Formula, Space group, System, Method, Result
rhombohedral potassium niobate, "R3m, #160", -, HSE06@PBE, calculated direct band gap 4.824 eV
Co2NiSi6, I4/mmm, -1% uniaxial strain along [100], DFT (PBE), lowest optical-branch frequency at the BZ center (negative for an imaginary mode) 146.0 1/cm